Calculated properties

According to HSE06 on r²SCAN+rVV10 geometries, an isolated slab with 6 metal-atom layers built from bulk ferroelectric Pca21 ZrO2 in the (010) orientation (polar axis c, with 2 × (O replaced by NH) on each face per 27 Å² cell) (remark: not checked against measurements; the bare film is only metastable; sensitive to the arrangement of H) has a change in ionization potential relative to the bare film (from the bulk VBM, averaged over both surfaces) of -1.53 eV.

At the r²SCAN+rVV10//rev-vdW-DF2 level, Ir(CH2CHCH2)(CO)* dissociation into Ir(CH2CHCH2)* and CO* on Ir(100) (remark: the same calculation in rev-vdW-DF2 missed its lab check) shows an Ea from the adsorbed reactant of 0.32 eV.

According to rev-vdW-DF2//r²SCAN+rVV10, Ge(100)-(2×1), with one H on each dimer atom, after adsorbing 3.1 HCl per nm² (1.28 nm² cell) (remark: a rebuilt layer, which a real surface needn't reach; r2SCAN+rVV10 missed its lab check on level shifts) has a vacuum-level shift ΔE_vac from the unmodified surface, with the slab-interior potential as reference of 0.88 eV.

At the r²SCAN on HSE06 geometries level, Ni on Ti's site in rutile TiO2 [P42/mnm] (charge +2, spin 1, about Cs symmetry, nucleus: O with 1 Ni at 1.85 Å and 2 Ti at 1.95 to 1.98 Å, 2.79 Å from the atom with the most spin, mean of 2 alike) (remark: a lower, rearranged state exists; the ground state is unsure; in a test radical the isotropic part was over 25% off the all-electron value) shows an isotropic ¹⁷O hyperfine constant A_iso of 1.93 MHz and an anisotropic ¹⁷O hyperfine coupling constant b (A∥ = a + 2b) of 2.22 MHz.

According to r2SCAN meta-GGA, the Cu_Ru-N_i pair in Ru (elemental ruthenium) [P63/mmc, No. 194] (96-site supercell, 4.46 Å apart, sharing 1 host neighbour, N beside 6 Ru) (remark: not checked against measurements; may not be converged with the k-mesh) has a binding energy Eb (positive values indicate an attractive interaction) of 0.048 eV.

At the r2SCAN meta-GGA level, an O atom (bonded to 2 Ga and 1 Zn; to 2 Ga and 2 Zn without the defect; 3.43 Å from the defect) at an O vacancy holding two H (charge 0; as two H on metals; the missing O was bonded to 2 Ga and 1 Zn; nearest metals Ga at 1.7 Å, Ga at 2.0 Å, Zn at 2.4 Å, Zn at 3.0 Å and Zn at 3.3 Å) in amorphous Ga-Zn oxide (Ga:Zn = 1:1) (remark: not checked against measurements; a learned potential made the glass; with the core hole its sign may differ) shows an initial-state O 1s core-level binding energy shift relative to the O average in the defect-free film of -0.28 eV and an initial-state O 1s core-level shift (CLS) from the same atom's binding energy in the pristine structure of -0.77 eV.

According to ωB97X-D3(BJ), the gas-phase oxidative addition Cu(hfac) + HCl → CuH(hfac)Cl (hfac: hexafluoroacetylacetonate) (remark: a species has a lower, rearranged form; a species is a high-lying triplet, not what would really form) has a q(Cu) (Hirshfeld, product) of 0.59 e.

According to RPBE//r²SCAN+rVV10, the reaction AsH2C(CH3)3(g) → AsHC(CH3)3* + H* (dissociative adsorption) at neighbouring atoms of two dimers in one row (bare Si and bare Si) on clean Si(001)-(2×1) surface (2.36 nm² cell) (remark: not checked against measurements) has an adsorption energy before reaction (negative if bound) of -0.47 eV.

At the LAK on r²SCAN geometries level, a Ga atom (bonded to 4 O; 3.07 Å from the defect) at an O vacancy (charge 0; the missing O was bonded to 4 Ga; nearest metals Ga at 1.9 Å, Ga at 1.9 Å, Ga at 2.4 Å, Ga at 2.8 Å and Ga at 3.1 Å) in amorphous ternary oxide containing indium and gallium in a mole ratio of 1 to 5 (remark: such values missed their lab check; a learned potential made the glass; includes a lasting rearrangement of the glass; the sign means little, as η is near 1) shows a C_Q(⁷¹Ga) of 19.6 MHz.

At the PBEsol ΔSCF on r²SCAN geometries level, the point defect Rh_i in GaN (gallium mononitride) (charge +3, atom: N with 4 Ga at 2.01 to 2.05 Å and 1 Rh at 2.21 Å, 2.2 Å from the defect) (remark: such values missed their lab check) shows a ΔEB(N 1s) relative to the perfect crystal of 1.67 eV.

According to r²SCAN on HSE06 geometries, a Mg_Ga-V_P pair in GaP (gallium monophosphide) (charge -1, spin 1/2, about Cs symmetry, nucleus: Ga with 3 P at 2.38 to 2.46 Å, 3.62 Å from the atom with the most spin, mean of 2 alike) has a net spin within the atom's Voronoi cell of 0.061 electrons.

According to r²SCAN+rVV10, acetylacetone (enol) adsorbed on a free monolayer of MoSe2 (coverage 0.66 per nm², intact) has a Bader net charge on the adsorbed molecule or its fragments of -0.02 e and a ΔE_vac on adsorption of -0.17 eV.